Computed values

Crystal; Symmetry; Functional; Mass per unit volume [g/cm3]; Mean nearest-neighbour distance [angstrom]; Cell length a [angstrom]; Unit cell dimension b [angstrom]; c lattice constant [angstrom]; Mean interatomic distance between tungsten and its 12 nearest neighbouring atoms [angstrom]
Fe3WCo2Ni2; Cmm2; GGA-PBEsol; 11.01; 2.454; 5.003; 7.065; 5.008; 2.511